Computed values

thermal ALD of ruthenium films on Ru(0001) from the cyclohexadiene complex Ru(chd)(CO)3 with NH3 as the second reactant, doses: 10 Pa for 2 s then 100 Pa for 10 s, with 5 s purges, chd: 1,3-cyclohexadiene
functional: a mean-field microkinetic model on r²SCAN+rVV10//rev-vdW-DF2 (worse than guessing on published processes)
remark: this model missed its lab check; the model has no sink for the precursor's carbon, so any that stays limits growth; unlimited, CVD-like growth from an endless supply of gas, with solid C favoured; not yet steady
net Ru loading per cycle at T = 100 °C: 0.19 atoms/nm²